Q: What does HSE06 hybrid DFT give for monoclinic K2Zn2ScInCl12 (space group C2, monoclinic)?
A: The avg. distance from In to its 6 NNs is 2.527 Å and the avg. distance from Sc to its 6 NNs is 2.497 Å.

Task: estimate the r2SCAN meta-GGA result for monoclinic Pt4Al3In3 (space group Cm, monoclinic).
Answer: avg. distance from In to its 6 NNs 2.803 Å and avg. distance from Al to its 6 NNs 2.668 Å

Q: What does DFT (PBEsol) give for Fe9Al8In4 (space group P1)?
A: The avg. distance from In to its 6 NNs is 2.686 Å.

Q: What does HSE06 hybrid DFT give for monoclinic WInO4 (space group C2/m, monoclinic)?
A: The avg. distance from In to its 6 NNs is 2.143 Å.

Q: What does DFT (PBEsol) give for monoclinic AlInBi4Se8 (space group P2/m, monoclinic)?
A: The avg. distance from In to its 6 NNs is 2.767 Å and the avg. distance from Al to its 6 NNs is 2.606 Å.

Q: What does r2SCAN meta-GGA give for In3SbTe2 (space group C2/c)?
A: The avg. distance from In to its 6 NNs is 3.088 Å.

Task: estimate the r2SCAN meta-GGA result for Co3In2O8 (space group C2/m).
Answer: avg. distance from In to its 6 NNs 2.183 Å